First-principles data

We ran r²SCAN with semicore states on a Ga atom (bonded to 5 O at 1.90 to 1.96 Å) in amorphous gallium-zinc oxide (5:1 Ga:Zn) (defect-free quenched configuration #3) (remark: such values missed their lab check; a learned potential made the glass) and found that its NQCC C_Q for Ga-71 is 20.5 MHz.